- hcp Hf (20-21) surface: r2SCAN+rVV10 E_surf 2.3 J m⁻²
- CuNb2Si2 (121) surface in #71: DFT-r2SCAN E_surf 1.8 J m⁻²
- pyrophanite (MnO3Ti) in #148, (10-17)-oriented surface: r2SCAN+U E_surf 1.0 J m⁻²
- Hg12Mg3S16W (310) surface in #217: r2SCAN+rVV10 (remark: perhaps lowered by a distortion) E_surf 0.3 J m⁻²
- Co2Mn (10-11) surface in #164: DFT-r2SCAN E_surf 2.2 J m⁻²
- Rh2Hg2B in Cmcm, (021) surface: DFT-r2SCAN E_surf 0.7 J m⁻²
- Ge4Sr3Zn4 (114) surface in #71: r2SCAN+rVV10 E_surf 0.9 J m⁻²
- Ba3MgRu2O9 in P63/mmc, (20-21) surface: DFT-r2SCAN (remark: may be polar) E_surf 1.2 J m⁻²
- BLuRh3 (110) surface in #221: DFT-r2SCAN E_surf 2.3 J m⁻²
- Co3Ga16Gd4 (110) surface in #123: DFT-r2SCAN E_surf 1.3 J m⁻²
- CoGe4Mn (110) surface in #87: DFT-r2SCAN E_surf 0.8 J m⁻²
- GeMg2N4Sn (010) surface in #7: r2SCAN+rVV10 E_surf 1.9 J m⁻²